TPSS gives Ca₃Y (space group Cmmm) a calculated Eg of 0.00 eV.

HSE06 gives C₆GeSi₅ (space group P3m1) (remark: doubtful: it includes the strain energy of another functional's geometry) a ΔEf of 0.50 eV/atom.

r2SCANh gives AgGaP₂Se₆ (space group P3̄1c) (-1% biaxial strain parallel to (0001)) a calculated smallest direct gap of 1.611 eV. Experiment gives unstrained AgGaP2Se6 (α, orthorhombic, Pbca) a band gap of 2.6 eV.

DD-RSH-CAM predicts that Cs₂PbCl₅Br (space group I4mm) has a calculated smallest direct gap of 3.487 eV.